First-principles data

| compound | symmetry | system | method | remark | result |
|---|---|---|---|---|---|
| MgRuO4 | - | (001) film, about 10 Å thick (on the ordered crystal's own axes), with Se for the outermost O | PBEsol | - | mean distance to the closest neighbouring atom 1.970 Å; thickness excluding van der Waals radii 10.92 Å; nearest-neighbor distance between a substituted site and the rest of the film 2.362 Å |
| NiSeS | #198 | (001) face, 8.5 Å thin film | r2SCAN | - | mean distance to the closest neighbouring atom 2.274 Å; film thickness (nucleus to nucleus) 7.378 Å; closest atom–atom distance 2.260 Å |
| Ba2Si (dibarium silicide) | #62 | (001) face, 5.0 Å thin film | r2SCAN | - | mean distance to the closest neighbouring atom 3.242 Å; film thickness (nucleus to nucleus) 2.961 Å; closest atom–atom distance 3.242 Å |
| BaMgCu2 | #166 | (11-20) face, 9.0 Å thin film | r2SCAN | - | mean distance to the closest neighbouring atom 2.677 Å; film thickness (nucleus to nucleus) 7.172 Å; closest atom–atom distance 2.480 Å |
| ScCoCuIn | F-43m | (110) surface, 6.6 Å film | PBEsol | - | mean distance to the closest neighbouring atom 2.589 Å; film thickness (nucleus to nucleus) 4.559 Å; closest atom–atom distance 2.443 Å |
| K2AgAuTe2 | #187 | (11-20) face, 7.0 Å thin film | r2SCAN | - | mean distance to the closest neighbouring atom 2.890 Å; film thickness (nucleus to nucleus) 5.181 Å; closest atom–atom distance 2.613 Å |
| Pb3S2Br2 | - | thin (001)-oriented layer, about 8 Å thick, orientation given in the ordered crystal's axes, with iodine in place of the outermost bromine | PBEsol | - | mean distance to the closest neighbouring atom 2.861 Å; thickness excluding van der Waals radii 5.978 Å; nearest-neighbor distance between a substituted site and the rest of the film 3.184 Å |
| YScAuAg | P4mm | (110) surface, 9.7 Å film | r2SCAN | - | mean distance to the closest neighbouring atom 2.857 Å; film thickness (nucleus to nucleus) 7.638 Å; closest atom–atom distance 2.760 Å |
| ZrPtSi | #189 | (10-10) face, 3.8 Å thin film | r2SCAN | - | mean distance to the closest neighbouring atom 2.550 Å; film thickness (nucleus to nucleus) 2.335 Å; closest atom–atom distance 2.430 Å |
| Hg | P63/mmc | (0001) surface, 13.3 Å film | PBEsol | - | mean distance to the closest neighbouring atom 3.185 Å; film thickness (nucleus to nucleus) 10.74 Å; closest atom–atom distance 3.185 Å |
| BiSF | #156 | 2D sheet, 3-layer stack | r2SCAN+D3(BJ) | - | mean distance to the closest neighbouring atom 2.554 Å |
| Ti2TaNi2Al5 | #127 | (101) face, 7.1 Å thin film | r2SCAN | - | mean distance to the closest neighbouring atom 2.437 Å; film thickness (nucleus to nucleus) 6.455 Å; closest atom–atom distance 2.289 Å |
| Au2Cu8Si | - | thin (100)-oriented layer, about 13 Å thick, orientation given in the ordered crystal's axes, with silver in place of the outermost gold | PBEsol | - | mean distance to the closest neighbouring atom 2.469 Å; thickness excluding van der Waals radii 11.97 Å; nearest-neighbor distance between a substituted site and the rest of the film 2.575 Å |
| SrW2O6 | #12 | (010) face, 13.2 Å thin film | HSE06 | - | mean distance to the closest neighbouring atom 1.925 Å; film thickness (nucleus to nucleus) 12.65 Å; closest atom–atom distance 1.760 Å |
| Ga4AlSb5 | I-4 | (100) surface, 4.8 Å film | PBEsol | - | mean distance to the closest neighbouring atom 2.693 Å; film thickness (nucleus to nucleus) 4.081 Å; closest atom–atom distance 2.663 Å |
| Co4Ni5 | #139 | (001) face, 5.2 Å thin film | r2SCAN | - | mean distance to the closest neighbouring atom 2.427 Å; film thickness (nucleus to nucleus) 3.441 Å; closest atom–atom distance 2.416 Å |
| In4N3As | P3m1 | (11-20) surface, 7.3 Å film | r2SCAN | - | mean distance to the closest neighbouring atom 2.164 Å; film thickness (nucleus to nucleus) 7.211 Å; closest atom–atom distance 2.053 Å |
| MgSc2Ir | - | thin (110)-oriented layer, about 9 Å thick, orientation given in the ordered crystal's axes, with rhodium in place of the outermost iridium | PBEsol | - | mean distance to the closest neighbouring atom 2.744 Å; thickness excluding van der Waals radii 6.903 Å; nearest-neighbor distance between a substituted site and the rest of the film 2.587 Å |
| Ga4NP2As | #8 | (010) face, 5.6 Å thin film | r2SCAN | - | mean distance to the closest neighbouring atom 2.135 Å; film thickness (nucleus to nucleus) 4.384 Å; closest atom–atom distance 1.860 Å |
| Ti6Pb2O | #164 | (10-10) face, 15.4 Å thin film | r2SCAN | - | mean distance to the closest neighbouring atom 2.288 Å; film thickness (nucleus to nucleus) 14.09 Å; closest atom–atom distance 2.011 Å |
| NbCu2 | #139 | (101) face, 10.5 Å thin film | r2SCAN | - | mean distance to the closest neighbouring atom 2.528 Å; film thickness (nucleus to nucleus) 9.395 Å; closest atom–atom distance 2.435 Å |
| NbCo6Al5 | #65 | (010) face, 18.3 Å thin film | PBEsol | - | mean distance to the closest neighbouring atom 2.441 Å; film thickness (nucleus to nucleus) 16.47 Å; closest atom–atom distance 2.380 Å |
| Np2Ni2In | P4/mbm | (100) surface, 10.5 Å film | PBEsol | not the ground state | mean distance to the closest neighbouring atom 2.604 Å; film thickness (nucleus to nucleus) 9.073 Å; closest atom–atom distance 2.472 Å |
| MoRuGe | #187 | (11-20) face, 4.2 Å thin film | r2SCAN | - | mean distance to the closest neighbouring atom 2.539 Å; film thickness (nucleus to nucleus) 2.681 Å; closest atom–atom distance 2.510 Å |